First-principles data

[HSE] tetragonal sodium niobate (No. 99): median of the energy distribution of optical transitions = 7.930 eV
[HSE06+BSE] tetragonal aluminum antimonide (No. 136): median of the energy distribution of optical transitions = 3.496 eV